Computed values

AlₓGa₁₋ₓN (x = 0.1875)/AlₓGa₁₋ₓN (x = 0.5625) interface grown on Al₀.₁₈₇₅Ga₀.₈₁₂₅N(10−10) / HSE06 + SOC / E_c(Al₀.₅₆₂₅Ga₀.₄₃₇₅N) - E_c(Al₀.₁₈₇₅Ga₀.₈₁₂₅N) 0.390 eV / calculated bandgap of Al₀.₁₈₇₅Ga₀.₈₁₂₅N 3.62 eV / calculated bandgap of Al₀.₅₆₂₅Ga₀.₄₃₇₅N 4.25 eV
Si₁₋ₓGeₓ (x = 0.71875)/Si₁₋ₓGeₓ (x = 0.46875) interface grown on Si(001) / HSE06 + SOC / E_c(Si₀.₅₃₁₂₅Ge₀.₄₆₈₇₅) - E_c(Si₀.₂₈₁₂₅Ge₀.₇₁₈₇₅) -0.0963 eV / E_v(Si₀.₂₈₁₂₅Ge₀.₇₁₈₇₅) - E_v(Si₀.₅₃₁₂₅Ge₀.₄₆₈₇₅) 0.265 eV / calculated bandgap of Si₀.₂₈₁₂₅Ge₀.₇₁₈₇₅ 0.630 eV / calculated bandgap of Si₀.₅₃₁₂₅Ge₀.₄₆₈₇₅ 0.799 eV
ZnSe/Zn₀.₆₂₅Cd₀.₃₇₅S₀.₁₂₅Se₀.₇₅Te₀.₁₂₅ interface grown on Zn₀.₆₂₅Cd₀.₃₇₅S₀.₁₂₅Se₀.₇₅Te₀.₁₂₅(001) / HSE06 + SOC / E_c(Zn₀.₆₂₅Cd₀.₃₇₅S₀.₁₂₅Se₀.₇₅Te₀.₁₂₅) - E_c(ZnSe) -0.295 eV / E_v(ZnSe) - E_v(Zn₀.₆₂₅Cd₀.₃₇₅S₀.₁₂₅Se₀.₇₅Te₀.₁₂₅) -0.0850 eV / calculated bandgap of ZnSe 2.08 eV / calculated bandgap of Zn₀.₆₂₅Cd₀.₃₇₅S₀.₁₂₅Se₀.₇₅Te₀.₁₂₅ 1.70 eV
InₓGa₁₋ₓAs (x = 0.5625)/In₀.₈₁₂₅Ga₀.₁₈₇₅As₀.₅P₀.₅ interface grown on InP(001) / HSE06 + SOC / E_c(In₀.₈₁₂₅Ga₀.₁₈₇₅As₀.₅P₀.₅) - E_c(In₀.₅₆₂₅Ga₀.₄₃₇₅As) 0.145 eV / E_v(In₀.₅₆₂₅Ga₀.₄₃₇₅As) - E_v(In₀.₈₁₂₅Ga₀.₁₈₇₅As₀.₅P₀.₅) 0.192 eV / calculated bandgap of In₀.₅₆₂₅Ga₀.₄₃₇₅As 0.601 eV / calculated bandgap of In₀.₈₁₂₅Ga₀.₁₈₇₅As₀.₅P₀.₅ 0.938 eV
CdSe/ZnS0.0625Te0.9375 on GaSb(001) / HSE06 + SOC / E_c(ZnS₀.₀₆₂₅Te₀.₉₃₇₅) - E_c(CdSe) 1.25 eV / E_v(CdSe) - E_v(ZnS₀.₀₆₂₅Te₀.₉₃₇₅) -0.770 eV / calculated bandgap of CdSe 1.39 eV / calculated bandgap of ZnS₀.₀₆₂₅Te₀.₉₃₇₅ 1.86 eV
GaAs₁₋ₓPₓ (x = 0.25)/AlP interface grown on AlP(001) / HSE06 + SOC / E_c(AlP) - E_c(GaAs₀.₇₅P₀.₂₅) -0.604 eV / E_v(GaAs₀.₇₅P₀.₂₅) - E_v(AlP) 1.16 eV / calculated bandgap of GaAs₀.₇₅P₀.₂₅ 1.69 eV / calculated bandgap of AlP 2.25 eV
Al0.125Ga0.875N/Al0.5Ga0.5N on Al0.4375Ga0.5625N(0001) / HSE06 + SOC / E_c(Al₀.₅Ga₀.₅N) - E_c(Al₀.₁₂₅Ga₀.₈₇₅N) 0.434 eV / calculated bandgap of Al₀.₁₂₅Ga₀.₈₇₅N 3.53 eV / calculated bandgap of Al₀.₅Ga₀.₅N 4.29 eV
Ge/Si interface grown on Si₀.₁₂₅Ge₀.₈₇₅(001) / HSE06 + SOC / E_c(Si) - E_c(Ge) -0.748 eV / E_v(Ge) - E_v(Si) 0.588 eV / calculated bandgap of Ge 0.707 eV / calculated bandgap of Si 0.548 eV; vs experiment: the interface of Ge with Si: valence band offset 0.78 eV (Ge's edge is the higher, unstrained, derived from SiGe alloys assuming core levels as reference, spatially resolved EELS); the interface of Si with Ge: conduction band offset 0.23 eV (in size, 298 K, n-Ge on p-Si heterojunction, capacitance-voltage)
Ge/Si₁₋ₓGeₓ (x = 0.53125) interface grown on Ge(001) / HSE06 + SOC / E_c(Si₀.₄₆₈₇₅Ge₀.₅₃₁₂₅) - E_c(Ge) -0.305 eV / E_v(Ge) - E_v(Si₀.₄₆₈₇₅Ge₀.₅₃₁₂₅) 0.270 eV / calculated bandgap of Ge 0.716 eV / calculated bandgap of Si₀.₄₆₈₇₅Ge₀.₅₃₁₂₅ 0.681 eV
ZnSe/Zn0.0625Mg0.9375S on GaAs(001) / HSE06 + SOC / E_c(Zn₀.₀₆₂₅Mg₀.₉₃₇₅S) - E_c(ZnSe) 0.507 eV / E_v(ZnSe) - E_v(Zn₀.₀₆₂₅Mg₀.₉₃₇₅S) 1.56 eV / calculated bandgap of ZnSe 2.32 eV / calculated bandgap of Zn₀.₀₆₂₅Mg₀.₉₃₇₅S 4.38 eV
Si₁₋ₓGeₓ (x = 0.875)/Si₁₋ₓGeₓ (x = 0.84375) interface grown on Ge(110) / HSE06 + SOC / E_c(Si₀.₁₅₆₂₅Ge₀.₈₄₃₇₅) - E_c(Si₀.₁₂₅Ge₀.₈₇₅) -0.00339 eV / E_v(Si₀.₁₂₅Ge₀.₈₇₅) - E_v(Si₀.₁₅₆₂₅Ge₀.₈₄₃₇₅) 0.0212 eV / calculated bandgap of Si₀.₁₂₅Ge₀.₈₇₅ 0.767 eV / calculated bandgap of Si₀.₁₅₆₂₅Ge₀.₈₄₃₇₅ 0.785 eV
In0.5Ga0.5P/In0.375Al0.0625Ga0.5625P on GaAs(001) / HSE06 + SOC / E_c(In₀.₃₇₅Al₀.₀₆₂₅Ga₀.₅₆₂₅P) - E_c(In₀.₅Ga₀.₅P) 0.124 eV / E_v(In₀.₅Ga₀.₅P) - E_v(In₀.₃₇₅Al₀.₀₆₂₅Ga₀.₅₆₂₅P) -0.0153 eV / calculated bandgap of In₀.₅Ga₀.₅P 1.94 eV / calculated bandgap of In₀.₃₇₅Al₀.₀₆₂₅Ga₀.₅₆₂₅P 2.05 eV
In₀.₁₈₇₅Al₀.₃₁₂₅Ga₀.₅As/In₀.₅Al₀.₅As₀.₆₂₅Sb₀.₃₇₅ interface grown on InP(001) / HSE06 + SOC / E_c(In₀.₅Al₀.₅As₀.₆₂₅Sb₀.₃₇₅) - E_c(In₀.₁₈₇₅Al₀.₃₁₂₅Ga₀.₅As) 0.233 eV / E_v(In₀.₁₈₇₅Al₀.₃₁₂₅Ga₀.₅As) - E_v(In₀.₅Al₀.₅As₀.₆₂₅Sb₀.₃₇₅) -0.333 eV / calculated bandgap of In₀.₁₈₇₅Al₀.₃₁₂₅Ga₀.₅As 1.14 eV / calculated bandgap of In₀.₅Al₀.₅As₀.₆₂₅Sb₀.₃₇₅ 1.04 eV
Si₁₋ₓGeₓ (x = 0.5)/Si interface grown on Si₀.₅Ge₀.₅(110) / HSE06 + SOC / E_c(Si) - E_c(Si₀.₅Ge₀.₅) -0.300 eV / E_v(Si₀.₅Ge₀.₅) - E_v(Si) 0.283 eV / calculated bandgap of Si₀.₅Ge₀.₅ 0.991 eV / calculated bandgap of Si 0.975 eV; vs experiment: the interface of Si with Si0.5Ge0.5: conduction band offset 185 meV (Si0.5Ge0.5's edge is the higher, film, 298 K, strain-symmetrized superlattice, I-V transport), valence band offset 240 meV (Si0.5Ge0.5's edge is the higher, film, strained, on Si0.75Ge0.25 buffer, error 60 meV, in situ x-ray photoemission)
GaSb/In₀.₅Ga₀.₅As₀.₈₇₅Sb₀.₁₂₅ interface grown on GaSb(001) / HSE06 + SOC / E_c(In₀.₅Ga₀.₅As₀.₈₇₅Sb₀.₁₂₅) - E_c(GaSb) -0.789 eV / E_v(GaSb) - E_v(In₀.₅Ga₀.₅As₀.₈₇₅Sb₀.₁₂₅) 0.297 eV / calculated bandgap of GaSb 0.589 eV / calculated bandgap of In₀.₅Ga₀.₅As₀.₈₇₅Sb₀.₁₂₅ 0.0971 eV
Ge/Si0.90625Sn0.09375 on Si0.25Ge0.75(001) / HSE06 + SOC / E_c(Si₀.₉₀₆₂₅Sn₀.₀₉₃₇₅) - E_c(Ge) -0.540 eV / E_v(Ge) - E_v(Si₀.₉₀₆₂₅Sn₀.₀₉₃₇₅) 0.543 eV / calculated bandgap of Ge 0.704 eV
Si₁₋ₓGeₓ (x = 0.90625)/ZnS₀.₅Se₀.₁₂₅Te₀.₃₇₅ interface grown on GaAs(110) / HSE06 + SOC (remark: this method failed a lab check: barrier for electrons) / E_c(ZnS₀.₅Se₀.₁₂₅Te₀.₃₇₅) - E_c(Si₀.₀₉₃₇₅Ge₀.₉₀₆₂₅) 0.278 eV
AlAs₁₋ₓSbₓ (x = 0.75)/AlAs₁₋ₓSbₓ (x = 0.25) interface grown on AlAs₀.₅Sb₀.₅(110) / HSE06 + SOC / E_c(AlAs₀.₇₅Sb₀.₂₅) - E_c(AlAs₀.₂₅Sb₀.₇₅) 0.0248 eV / E_v(AlAs₀.₂₅Sb₀.₇₅) - E_v(AlAs₀.₇₅Sb₀.₂₅) 0.405 eV / calculated bandgap of AlAs₀.₂₅Sb₀.₇₅ 1.14 eV / calculated bandgap of AlAs₀.₇₅Sb₀.₂₅ 1.57 eV
β-(AlₓGa₁₋ₓ)₂O₃ (x = 0.125)/β-Al₁.₂₅In₀.₅Ga₀.₂₅O₃ interface grown on β-Al₀.₂₅Ga₁.₇₅O₃(010) / a dielectric-dependent hybrid + SOC / E_c(β-Al₁.₂₅In₀.₅Ga₀.₂₅O₃) - E_c(β-Al₀.₂₅Ga₁.₇₅O₃) 0.150 eV / calculated bandgap of β-Al₀.₂₅Ga₁.₇₅O₃ 5.31 eV / calculated bandgap of β-Al₁.₂₅In₀.₅Ga₀.₂₅O₃ 5.61 eV
MgSe/Cd₀.₄₃₇₅Mg₀.₅₆₂₅S₀.₈₁₂₅Se₀.₁₈₇₅ interface grown on Zn₀.₄₃₇₅Mg₀.₅₆₂₅Se(001) / HSE06 + SOC / E_c(Cd₀.₄₃₇₅Mg₀.₅₆₂₅S₀.₈₁₂₅Se₀.₁₈₇₅) - E_c(MgSe) -0.604 eV / E_v(MgSe) - E_v(Cd₀.₄₃₇₅Mg₀.₅₆₂₅S₀.₈₁₂₅Se₀.₁₈₇₅) 0.103 eV / calculated bandgap of MgSe 3.54 eV / calculated bandgap of Cd₀.₄₃₇₅Mg₀.₅₆₂₅S₀.₈₁₂₅Se₀.₁₈₇₅ 3.04 eV
AlP₁₋ₓSbₓ (x = 0.4375)/GaAs₀.₇₅P₀.₁₂₅Sb₀.₁₂₅ interface grown on GaAs(001) / HSE06 + SOC / E_c(GaAs₀.₇₅P₀.₁₂₅Sb₀.₁₂₅) - E_c(AlP₀.₅₆₂₅Sb₀.₄₃₇₅) 0.0973 eV / E_v(AlP₀.₅₆₂₅Sb₀.₄₃₇₅) - E_v(GaAs₀.₇₅P₀.₁₂₅Sb₀.₁₂₅) -0.146 eV / calculated bandgap of AlP₀.₅₆₂₅Sb₀.₄₃₇₅ 1.23 eV / calculated bandgap of GaAs₀.₇₅P₀.₁₂₅Sb₀.₁₂₅ 1.19 eV
KNbO3/LaScO3 on LaScO3(001) / a dielectric-dependent hybrid + SOC (remark: this method failed a lab check: barrier for electrons) / E_c(LaScO₃) - E_c(KNbO₃) 3.10 eV
β-Al₁.₅In₀.₂₅Ga₀.₂₅O₃/β-(AlₓGa₁₋ₓ)₂O₃ (x = 0.75) interface grown on β-AlGaO₃(−201) / a dielectric-dependent hybrid + SOC / E_c(β-Al₁.₅Ga₀.₅O₃) - E_c(β-Al₁.₅In₀.₂₅Ga₀.₂₅O₃) 0.255 eV / calculated bandgap of β-Al₁.₅In₀.₂₅Ga₀.₂₅O₃ 6.39 eV / calculated bandgap of β-Al₁.₅Ga₀.₅O₃ 6.93 eV
Zn0.125Mg0.875S0.5Se0.5/Zn0.125Cd0.875S on Zn0.125Mg0.875S0.5Se0.5(001) / HSE06 + SOC / E_c(Zn₀.₁₂₅Cd₀.₈₇₅S) - E_c(Zn₀.₁₂₅Mg₀.₈₇₅S₀.₅Se₀.₅) -1.12 eV / E_v(Zn₀.₁₂₅Mg₀.₈₇₅S₀.₅Se₀.₅) - E_v(Zn₀.₁₂₅Cd₀.₈₇₅S) -0.338 eV / calculated bandgap of Zn₀.₁₂₅Mg₀.₈₇₅S₀.₅Se₀.₅ 3.64 eV / calculated bandgap of Zn₀.₁₂₅Cd₀.₈₇₅S 2.19 eV
Ba₀.₅Pb₀.₅Hf₀.₅Ti₀.₅O₃/BaHfₓSn₁₋ₓO₃ (x = 0.5) interface grown on Ba₀.₅Pb₀.₅Hf₀.₅Ti₀.₅O₃(001) / a dielectric-dependent hybrid + SOC (remark: this method failed a lab check: barrier for electrons) / E_c(BaHf₀.₅Sn₀.₅O₃) - E_c(Ba₀.₅Pb₀.₅Hf₀.₅Ti₀.₅O₃) 2.31 eV
GaP/Al₀.₃₇₅Ga₀.₆₂₅As₀.₄₃₇₅P₀.₅₆₂₅ interface grown on GaP(001) / HSE06 + SOC / E_c(Al₀.₃₇₅Ga₀.₆₂₅As₀.₄₃₇₅P₀.₅₆₂₅) - E_c(GaP) -0.222 eV / E_v(GaP) - E_v(Al₀.₃₇₅Ga₀.₆₂₅As₀.₄₃₇₅P₀.₅₆₂₅) -0.136 eV / calculated bandgap of GaP 2.22 eV / calculated bandgap of Al₀.₃₇₅Ga₀.₆₂₅As₀.₄₃₇₅P₀.₅₆₂₅ 1.86 eV
InₓAl₁₋ₓSb (x = 0.1875)/AlSb interface grown on GaSb(001) / HSE06 + SOC / E_c(AlSb) - E_c(In₀.₁₈₇₅Al₀.₈₁₂₅Sb) 0.00741 eV / E_v(In₀.₁₈₇₅Al₀.₈₁₂₅Sb) - E_v(AlSb) 0.141 eV / calculated bandgap of In₀.₁₈₇₅Al₀.₈₁₂₅Sb 1.31 eV / calculated bandgap of AlSb 1.46 eV
CdS₁₋ₓTeₓ (x = 0.1875)/CdS interface grown on CdS₀.₈₁₂₅Te₀.₁₈₇₅(001) / HSE06 + SOC / E_c(CdS) - E_c(CdS₀.₈₁₂₅Te₀.₁₈₇₅) -0.0266 eV / E_v(CdS₀.₈₁₂₅Te₀.₁₈₇₅) - E_v(CdS) 0.491 eV / calculated bandgap of CdS₀.₈₁₂₅Te₀.₁₈₇₅ 1.53 eV / calculated bandgap of CdS 2.00 eV
Zn0.25Cd0.75Se/Cd0.4375Mg0.5625Se on Zn0.25Cd0.75Se(001) / HSE06 + SOC / E_c(Cd₀.₄₃₇₅Mg₀.₅₆₂₅Se) - E_c(Zn₀.₂₅Cd₀.₇₅Se) 0.511 eV / E_v(Zn₀.₂₅Cd₀.₇₅Se) - E_v(Cd₀.₄₃₇₅Mg₀.₅₆₂₅Se) 0.423 eV / calculated bandgap of Zn₀.₂₅Cd₀.₇₅Se 1.54 eV / calculated bandgap of Cd₀.₄₃₇₅Mg₀.₅₆₂₅Se 2.47 eV
Ge/Si0.96875Ge0.03125 on Si(110) / HSE06 + SOC / E_c(Si₀.₉₆₈₇₅Ge₀.₀₃₁₂₅) - E_c(Ge) -0.138 eV / E_v(Ge) - E_v(Si₀.₉₆₈₇₅Ge₀.₀₃₁₂₅) 1.06 eV / calculated bandgap of Ge 0.173 eV / calculated bandgap of Si₀.₉₆₈₇₅Ge₀.₀₃₁₂₅ 1.09 eV
Al₀.₇₅Ga₀.₂₅As₀.₅₆₂₅P₀.₄₃₇₅/In₀.₂₅Al₀.₇₅As₀.₃₁₂₅P₀.₆₈₇₅ interface grown on In₀.₂₅Al₀.₇₅P(001) / HSE06 + SOC / E_c(In₀.₂₅Al₀.₇₅As₀.₃₁₂₅P₀.₆₈₇₅) - E_c(Al₀.₇₅Ga₀.₂₅As₀.₅₆₂₅P₀.₄₃₇₅) -0.0773 eV / E_v(Al₀.₇₅Ga₀.₂₅As₀.₅₆₂₅P₀.₄₃₇₅) - E_v(In₀.₂₅Al₀.₇₅As₀.₃₁₂₅P₀.₆₈₇₅) 0.0428 eV / calculated bandgap of Al₀.₇₅Ga₀.₂₅As₀.₅₆₂₅P₀.₄₃₇₅ 2.03 eV / calculated bandgap of In₀.₂₅Al₀.₇₅As₀.₃₁₂₅P₀.₆₈₇₅ 2.00 eV
GaAs₁₋ₓSbₓ (x = 0.9375)/InAs interface grown on GaSb(001) / HSE06 + SOC / E_c(InAs) - E_c(GaAs₀.₀₆₂₅Sb₀.₉₃₇₅) -0.788 eV / E_v(GaAs₀.₀₆₂₅Sb₀.₉₃₇₅) - E_v(InAs) 0.550 eV / calculated bandgap of GaAs₀.₀₆₂₅Sb₀.₉₃₇₅ 0.500 eV / calculated bandgap of InAs 0.263 eV